- ScBiO$_{3}$ (100) (Pnma, #62), 8.8 Å film: PBEsol E$_{surf}$ 0.9 J m⁻²
- AgZnCdAlS$_{4}$ (I$\bar{4}$, #82): r²SCAN polycrystalline transverse sound velocity 2.345 km s⁻¹, Debye temperature Θ$_{D}$ from the average sound velocity 281.4 K
- CsVCl$_{6}$ (C2/m, #12): HSE06 min. internuclear distance 2.224 Å
- Cu3AgGa4O8 (R-3m): PBEsol second-order elastic constant C$_{33}$ 481.8 GPa, second-order elastic constant C$_{44}$ 27.52 GPa, highest Γ-point phonon frequency of the simulation cell 690.7 1/cm, Voigt-Reuss-Hill Poisson ratio ν$_{VRH}$ 0.339, longitudinal sound speed in the polycrystalline material 6.080 km s⁻¹, polycrystalline transverse sound velocity 3.000 km s⁻¹
- MoSeTe (Imm2, #44): TASK calculated VBM–CBM gap 1.1 eV
- TiTa3NbC4 (Cm): HISS+SOC calculated VBM–CBM gap 0.0 eV
- CaMgGe (P31m, #157), neutral germanium vacancy (next to 3 Ca and 6 Mg), 27-atom cell, from the pure elements: HSE06 (remark: doubtful: it includes the strain energy of another functional's geometry) defect formation energy 2.9 eV
- InAl$_{8}$ (001) (I4/mmm, #139), 8.0 Å film: PBEsol work function 4.3 eV
- ZrTi$_{3}$C$_{3}$N (R3m, #160), neutral carbon vacancy (site 1 of 3), 32-atom cell: revTPSS density of states within about 0.4 eV of the Fermi energy 0.257 states/eV per atom
- In$_{3}$PSb$_{2}$ (P$\bar{3}$m1, #164), silicon-for-phosphorus substitution, 1 in 4: EV93 density of states within about 0.4 eV of the Fermi energy 0.493 states/eV per atom
- Ge2SiC (R3m): rev-vdW-DF2 density of states within about 0.4 eV of the Fermi energy 0.139 states/eV per atom
- Rb$_{2}$NbF$_{6}$ (P$\bar{3}$m1, #164), chlorine-for-fluorine substitution, 1 in 18: AM05 density of states within about 0.4 eV of the Fermi energy 0.884 states/eV per atom